Computed values

NbMoTaVO<sub>8</sub> (space group Cmm2) by WC (remark: doubtful: it includes the strain energy of another functional's geometry) => excess enthalpy over a mechanical mixture of Cmm2 VTa<sub>2</sub>NbO<sub>8</sub> and Cmm2 VMo<sub>2</sub>NbO<sub>8</sub> 42.09 meV atom⁻¹